When the Be–B complex (Be(B)–B(N)) in h-BN (at the measured lattice, charge +3, atom: B with 3 N at 1.50 to 1.54 Å and 1 Be at 2.00 Å, part of the defect) is calculated with r2SCAN ΔSCF (remark: such values missed their lab check, which had only other elements; less sure, as charge may have moved towards the hole), the core-level B 1s binding-energy shift (relative to the perfect crystal) is 4.67 eV and the final-state (screening) part of the B 1s shift (relative to the perfect crystal) is -0.76 eV. When B on Al's site next to Li on Al's site in wurtzite AlN in P63mc (charge -2, atom: B with 4 N at 1.54 to 1.74 Å, part of the defect) is calculated with r2SCAN ΔSCF (remark: such values missed their lab check, which had only other elements), the core-level B 1s binding-energy shift (relative to B on Al's site at charge 0) is -1.22 eV, the initial-state part of the B 1s shift (relative to B on Al's site at charge 0) is -1.25 eV and the final-state (screening) part of the B 1s shift (relative to B on Al's site at charge 0) is 0.03 eV. We ran HSE06 ΔSCF on r2SCAN geometries on the Si–B complex (Si(C)–B(C)) in 4H-SiC (4H polytype, charge -1, on the C site with 4 Si at 1.89 Å, atom: B with 4 Si at 1.89 to 1.91 Å, part of the defect) (remark: such values missed their lab check, which had only other elements) and found that its core-level B 1s binding-energy shift (relative to B on Si's site at charge -1) is -3.96 eV. When the Te–B complex (Te(As)–B(Ga)) in zinc-blende GaAs in F4̄3m, cubic (charge +1, atom: B with 3 As at 2.15 Å and 1 Te at 2.39 Å, part of the defect) is calculated with r2SCAN ΔSCF (remark: such values missed their lab check, which had only other elements; one k-point can split like atoms by about 0.3 eV; less sure, as charge may have moved towards the hole), the core-level B 1s binding-energy shift (relative to B on Ga's site at charge 0) is 0.45 eV and the final-state (screening) part of the B 1s shift (relative to B on Ga's site at charge 0) is -0.01 eV. We ran PBEsol ΔSCF on r2SCAN+rVV10 geometries on a B atom (bonded to 3 F, and to O of the surface) of intact adsorbed BF3 on amino-functionalized (001) facet of monoclinic-phase HfO₂, carrying 3.8 NH₂ bridges and 3.8 OH bridges per nm² (adsorbed at an areal density of 0.95/nm²) (remark: not checked against measurements; the surface is metastable, as it has a lower form) and found that its core-level B 1s binding-energy shift (relative to B bonded to 3 F in gaseous BF3) is -4.34 eV. We ran r2SCAN ΔSCF on the vacancy–B complex (V(O)–B(Si)) in hafnon (HfSiO₄) (charge +1, atom: B with 3 O at 1.38 to 1.39 Å, part of the defect) (remark: such values missed their lab check, which had only other elements) and found that its core-level B 1s binding-energy shift (relative to B on Si's site at charge -1) is 0.63 eV, its initial-state part of the B 1s shift (relative to B on Si's site at charge -1) is 0.45 eV and its final-state (screening) part of the B 1s shift (relative to B on Si's site at charge -1) is 0.18 eV. When a B atom (bonded to 3 Cl, and to O of the surface) of intact adsorbed BCl3 on Si₀.₅Ge₀.₅(100) slab with one Si-bound OH and one Ge-bound H per dimer, alternating between the two sides of the row (adsorbed at an areal density of 0.82/nm²) is calculated with r2SCAN ΔSCF on r2SCAN+rVV10 geometries (remark: not checked against measurements; one random arrangement of the alloy), the core-level B 1s binding-energy shift (relative to B bonded to 3 Cl in gaseous BCl3) is -2.12 eV, the initial-state part of the B 1s shift (relative to B bonded to 3 Cl in gaseous BCl3) is -0.39 eV and the final-state (screening) part of the B 1s shift (relative to B bonded to 3 Cl in gaseous BCl3) is -1.73 eV. When a B atom (in B2H5; bonded to 4 H and B) of the adsorbed product of the step B2H6 → H* + B2H5* (B2H6 dissociates at its B-H bond) on bare Mo(110) surface (adsorbed at an areal density of 0.89/nm²) is calculated with r2SCAN ΔSCF on r2SCAN+rVV10 geometries (remark: not checked against measurements; the product may have lower forms), the core-level B 1s binding-energy shift (relative to B bonded to 4 H and B in gaseous B2H6, after adding the adsorbate-free surface's work function) is -3.60 eV, the initial-state part of the B 1s shift (relative to B bonded to 4 H and B in gaseous B2H6, after adding the adsorbate-free surface's work function) is -0.12 eV and the final-state (screening) part of the B 1s shift (relative to B bonded to 4 H and B in gaseous B2H6, after adding the adsorbate-free surface's work function) is -3.48 eV. We ran PBEsol ΔSCF on r2SCAN geometries on the B–B complex (B(Be)–B(Be)) in wurtzite BeO in P6₃mc, hexagonal (charge -2, atom: B with 2 O at 1.40 to 1.62 Å, 1 B at 1.53 Å and 2 Be at 1.97 to 1.99 Å, part of the defect) (remark: such values missed their lab check, which had only other elements) and found that its core-level B 1s binding-energy shift (relative to B on Be's site at charge +1) is -6.56 eV. When the As–As complex (As(B)–As(B)) in cubic BAs in F4̄3m, cubic (charge 0, atom: B with 4 As at 2.05 to 2.09 Å, 3.5 Å from the defect) is calculated with PBEsol ΔSCF on r2SCAN geometries (remark: such values missed their lab check, which had only other elements; one k-point can split like atoms by about 0.3 eV), the core-level B 1s binding-energy shift (relative to the perfect crystal) is 0.10 eV.